With DFT-r2SCAN, we obtain for Sc on In's site in bixbyite In2O3 in Ia-3 (charge 0, on the In site with 6 O at 2.13 to 2.23 Å, atom: In with 6 O at 2.13 to 2.24 Å, 3.4 Å from the defect) a net Bader charge on In in the ground state of 1.93 e and a Δq_Bader(In) relative to the pristine bulk of 0.00 e.

Calculations on loss of a C atom from CCHCHCC* to the Ru(0001) surface, leaving CCHCHC* + C* with r2SCAN+rVV10//rev-vdW-DF2 (remark: the same calculation in rev-vdW-DF2 missed its lab check) yield an activation barrier relative to the adsorbed reactant of 1.14 eV.

Calculations on a shorted capacitor of polar (Pca21) Hf0.5Zr0.5O2 (001) between Ta-ended TaN(111) electrodes (8 cation planes thick, ordered alloy, rock-salt TaN strained to fit the film, abrupt single-domain model, polarization counted from cubic fluorite) with PBEsol with a finer k-mesh on r2SCAN+rVV10 geometries (remark: the same calculation in r2SCAN+rVV10 missed its lab check; an electrode reconstructed; includes any change in the interface's bonding) yield an n-type SBH difference between polarization states (away from minus toward the electrode) of -0.58 eV.

Calculations on tetrakis(dimethylamido)hafnium adsorbed on a full inhibitor layer of chlorotrimethylsilane (bound by SiMe3Cl + H* → SiC3H9* + HCl; 2.5 per nm²), less one molecule per cell, on a-HfO2 slab with 6.7 surface OH per nm² (surface cell area 1.19 nm²) with HSE06-D3(BJ)//r2SCAN+rVV10 (remark: not checked against measurements; one patch of a glass that a learned potential made) yield a molecular ΔE_ads (negative for binding) of -1.29 eV.

With DFT (LDA), we obtain for Ruddlesden-Popper Ba4Zr3O10 (stress-free, space group Cmce, the ideal Ruddlesden-Popper cell's axes a ≤ b) (remark: not checked against measurements; its symmetry isn't settled; one mode may be slightly unstable) an average M–X–M angle between connected octahedra of 172.9 ° and a max(abs(α − 90°), abs(β − 90°), abs(γ − 90°)) of 0.2 °.

With rev-vdW-DF2//r2SCAN+rVV10, we obtain for the reaction [C2H5O]* + MoOCl4 → Cl* + [C2H5O]MoOCl3 at a full inhibitor layer of ethanol (bound by EtOH → C2H5O* + ½ H2; 6.7 per nm²) on bare TiN(100) (1.78 nm² cell) (remark: not checked against measurements; from a constrained structure, not a true saddle; the adsorbed precursor is ionized, so this holds only at about one per cell) a transition-state energy relative to the adsorbed state of 2.28 eV.

Calculations on tetrakis(dimethylamido)titanium adsorbed on Cu2O(100) with 5.6 bridging OH per nm² (a model of copper's native oxide) (1.43 nm² cell) with rev-vdW-DF2//r2SCAN+rVV10 (remark: not checked against measurements) yield a molecular ΔE_ads (negative for binding) of -0.90 eV.

With HISS, we obtain for Sb on Si's site next to interstitial N in diamond cubic Si in Fd-3m (net spin 1 μB at charge +1 and 0 μB at charge 0) (remark: such values missed their lab check) a ΔE_rel at q = +1, initial geometry q = 0 of 0.47 eV, a Huang–Rhys factor on the q = +1 potential energy surface, starting from the q = 0 structure of 33, an effective phonon frequency ħΩ for charge state +1 in the +1/0 configuration coordinate diagram of 14 meV, a ΔE_rel at q = 0, initial geometry q = +1 of 0.59 eV, a Huang–Rhys factor on the q = 0 potential energy surface, starting from the q = +1 structure of 23 and an effective phonon frequency ħΩ for charge state 0 in the +1/0 configuration coordinate diagram of 26 meV.

With HSE06 on r2SCAN geometries, we obtain for a Zn atom (bonded to 4 O; 3.94 Å from the defect) at interstitial H (charge -1; as a hydroxyl; nearest metals Ga at 2.5 Å, Zn at 2.8 Å, In at 2.9 Å, Ga at 3.0 Å and Zn at 3.3 Å) in amorphous In-Ga-Zn-O (In:Ga:Zn = 1:1:2) (remark: such values missed their lab check; a learned potential made the glass; metals trap two of the electrons, and in HSE06 such forms are almost never as stable as charge +1; includes a lasting rearrangement of the glass) a ⁶⁷Zn NQCC (C_Q) of -30.4 MHz.

With r2SCAN+rVV10, we obtain for a freestanding ZrO2 membrane with (110) faces and 8 cation layers, derived from the monoclinic P21/c polymorph (adsorbate density 4 H2O/39 Å² on each face) (remark: not checked against measurements) an in-plane surface stress τ in the direction of the 5.29 Å cell vector (positive in tension) of 0.44 N/m, a surface stress f⊥ (perpendicular to the 5.29 Å cell edge, positive for tension) of 0.35 N/m and a shear surface stress along the 5.29 Å cell edge (absolute value) of 0.53 N/m.

With RPBE on rescaled r2SCAN geometries, we obtain for a free-standing 0.88 nm thick (0001) film of NbSi2 in P6222 (4 atomic layers, 300 K, current along [11-20]) (remark: not checked against measurements) a width-normalized ballistic conductance at ΔEF = -0.2 eV of 6.36 G₀/nm, a width-normalized ballistic conductance at ΔEF = -0.1 eV of 6.92 G₀/nm, a width-normalized ballistic conductance at ΔEF = +0.1 eV of 6.96 G₀/nm and a width-normalized ballistic conductance at ΔEF = +0.2 eV of 5.64 G₀/nm.

With rev-vdW-DF2, we obtain for CH2C(O)CHCCHCH(a) → CH2C(O)CHCCHC(a) + H(a) on the Rh(111) facet (remark: not checked against measurements) a ΔE_rxn (species adsorbed separately) of 0.03 eV.

Calculations on a ferroelectric Pca2_1 HfO2(001) film sandwiched between Nb-terminated NbN(111) electrodes under short-circuit conditions (8 cation planes thick, rock-salt NbN strained to fit the film, abrupt single-domain model, polarization counted from cubic fluorite, at the interface that the polarization points toward) with r2SCAN+rVV10 (remark: not checked against measurements) yield a height of the first electrode layer above the film's outermost cations of 2.58 Å, a buckling of the first electrode layer of 0.45 Å, a net Bader charge on the half of the electrode adjacent to the interface of 1.60 e/nm², a mean QTAIM charge of the outermost O atoms in the film of -1.32 e and a furthest extent of the film's oxygen beyond its last cation layer towards the electrode of 0.93 Å.

With a collision-limit estimate on ωB97M(2)//PBE0-D3(BJ) with Lindemann falloff, we obtain for the gas-phase reaction TaI3 → TaI2 + I (remark: not checked against measurements; a ground state's spin is unsure) a log10 of the upper limit to the rate constant in s⁻¹ at 300 °C in 100 Pa of N2 of -15.6.

With DFT-HSE06, we obtain for Au at an interstitial site (Au_i) in β-trisilicon tetranitride (charge -2, spin 1/2, about Cs symmetry, nucleus: N with 3 Si at 1.69 to 1.82 Å, 1.82 Å from the atom with the most spin, mean of 2 alike) (remark: this charge is never the stable one) a p-orbital spin population in the atom's PAW sphere of 0.018 electrons.

With harmonic transition-state theory on optB88-vdW//rev-vdW-DF2, we obtain for the reaction COOH* → CO* + OH* on Al/Sc-terminated Al3Sc(111) (remark: the same calculation in rev-vdW-DF2 missed its lab check on barriers) a log10 k_fwd (s⁻¹) at 200 °C of 9.9, a log10 k_fwd (s⁻¹) at 300 °C of 10.7, a log10 k_fwd (s⁻¹) at 400 °C of 11.3 and a log10 of the reverse reaction rate per site in s⁻¹ at unit coverages and 300 °C of -1.5.

With r2SCAN+rVV10, we obtain for bis(cyclopentadienyl)dimethylhafnium adsorbed on a full inhibitor layer of bis(dimethylamino)dimethylsilane (bound by SiMe2(NMe2)2 + H* → SiC4H12N* + C2H7N; 2.1 per nm²) on a-SiO2 slab with 4.1 surface OH per nm² (surface cell area 1.45 nm²) (remark: one patch of a glass that a learned potential made; the slab has a lower form) a d_min(H_molecule–O_surface) of 2.39 Å, an elevation of the precursor's Hf above the highest non-hydrogen atom of the undisturbed layer of 1.4 Å and a q_Bader of the adsorbed molecule of 0.00 e.

Calculations on Ir(cyclo[C(CH2)CHCHCHCH])(cod) adsorbed on Ir(211) (cod: 1,5-cyclooctadiene) with optB88-vdW//rev-vdW-DF2 (remark: the same calculation in rev-vdW-DF2 missed its lab check) yield a formation energy relative to Ir(s), CH4(g) and H2(g) of 10.37 eV.

Calculations on hydrolytic cleavage of the germanium–oxygen bond of the GeO2 model compound Ge(OH)3-OGe(OH)3 by H3O⁺ in aqueous acid (3 extra explicit H2O, [etchant] = 1 M, associative pathway) with PBE0-D3(BJ)/SMD//B3LYP-D4 (remark: this method missed its lab check; the change with temperature is unreliable; probably too high, as the hydronium must stay beside the bond) yield a log10 of the Eyring rate constant per bond (s⁻¹) at 80 °C and 1 M etchant of 3.1 and a log10 of the Eyring rate constant per bond (s⁻¹) at 160 °C and 1 M etchant of 2.8.

With r2SCAN+rVV10, we obtain for EtSH adsorbed on bare C54-TiSi2(001) (coverage 0.64 × 10¹⁴ cm⁻², molecular state) (remark: the thin slab distorts; the surface is metastable, as it has a lower form) a minimum S-Ti distance between adsorbate S and surface Ti of 2.56 Å and a largest Δd(S-C) on adsorption of 0.014 Å.

With PBE0-D3(BJ)//ωB97X-D3(BJ), we obtain for the gas-phase dissociative ionization e⁻ + MoO2(NMe2)2 → MoO(NMe2)2 + O⁺ + 2 e⁻ (remark: not checked against measurements) a reaction threshold energy from thermochemistry at 0 K of 20.49 eV.

Calculations on the band of the less bonded N-H stretch of hydrogen-bonded NH2 bonded to Al (3 modes per cell) on AlN(0001), with NH2 on three in four of the top Al atoms and NH3 on the rest (1.0 nm² cell) with r2SCAN+rVV10 (remark: not checked against measurements; the slab has an unscreened polarization field) yield an IIR per cell (E ⊥ surface) of 0.0 km/mol.

With CCSD(T)//ωB97X-D3(BJ), we obtain for the gas-phase dissociative ionization e⁻ + HfEtCl3 → HfEtCl2 + Cl⁺ + 2 e⁻ (remark: not checked against measurements) a reaction threshold energy from thermochemistry at 0 K of 18.33 eV.

With RPBE//rev-vdW-DF2, we obtain for an AlCu(310) slab in C2/m (outer planes as cut: Cu/Al/Cu/Cu at depths of 0.0/0.3/0.6/0.8 Å, axes: 12.1 × 4.1 × 6.9 Å) (remark: not checked against measurements) an electron work function of 4.35 eV.